Simulation summary

* interstitial C at the asymmetric 48.9° grain boundary (1 -4 0)/(-10 -2 7) (Σ51) in bcc Mo, site ranked 37 of 123 from the most stable by a learned potential, 0.81 solute atoms per nm²: r²SCAN + Landauer transport (remark: this method missed its lab check on pure metals' clean boundaries; the solute changed the boundary's structure) additional specific resistance due to the solute -0.050 fΩ m², specific resistance (resistance × area) 0.969 fΩ m², average reflection probability R for electrons incident from the (1 -4 0) grain 55.2 %, average reflection probability R for electrons incident from the (-10 -2 7) grain 52.9 %, Landauer conductance per unit area 0.5576 ×10¹⁵ S/m²
* Ag at the (10-11)[1-210] symmetric tilt grain boundary in hcp Ru, substituting for Ru, 2.53 solute atoms per nm²: PBEsol + Landauer transport (remark: the same calculation in r2SCAN missed its lab check on pure metals' clean boundaries; may not be converged) additional specific resistance due to the solute 0.182 fΩ m², specific resistance (resistance × area) 0.466 fΩ m², R̄ 42.9 %, Landauer conductance per unit area 0.9218 ×10¹⁵ S/m²
* N at the Σ3 (112)[1-10] symmetric tilt grain boundary in fcc Cu, interstitial, 3.19 solute atoms per nm²: LAK + Landauer transport (remark: the same calculation in r2SCAN missed its lab check on pure metals' clean boundaries; may not be converged) additional specific resistance due to the solute 0.53 fΩ m², specific resistance (resistance × area) 0.639 fΩ m², R̄ 41.8 %, Landauer conductance per unit area 0.6542 ×10¹⁵ S/m²